With DFT-r2SCAN, we obtain for the recoil ejection of O from the surface of pristine amorphous HfO2 surface (O bonded to 3 Hf atoms of the slab and 1.21 Å lower than the highest atom, initial velocity along the outward normal, 1.19 nm² supercell, T = 0 K) (remark: not checked against measurements; a learned potential made the glass) an unrelaxed binding energy of O (cost of removal as a neutral atom, all atoms fixed) of 9.66 eV.